LaFeSi (space group P4/nmm) was studied in PET-MAD-S 1.6 (machine-learned potential), where its V/N equals 21 Å³ per atom.